Computed values

| Formula | Symmetry | Method | Volume per atom [Å³/atom] |
|---|---|---|---|
| IrPdZnSn | I-4m2, tetragonal | SevenNet-0 (machine-learned potential) | 16.0 |
| Cr<sub>2</sub>Ag<sub>2</sub>SbS<sub>6</sub> | C2/m, monoclinic | MACE-MPA-0 (machine-learned potential) | 22.7 |
| TaMoSi | Ima2, orthorhombic | DFT-r2SCAN | 15.2 |
| PbIn<sub>2</sub>O<sub>4</sub> | Fd-3m, cubic | DFT-r2SCAN | 15.3 |